Computed values

Rb3As in P6_3/mmc by r²SCAN+rVV10 -> electric field gradient V_zz at As 1.96 ×10²¹ V/m², η of the EFG at As 0.00, magnitude of the As quadrupole coupling constant 14.7 MHz, highest pure quadrupole resonance frequency of arsenic 7.37 MHz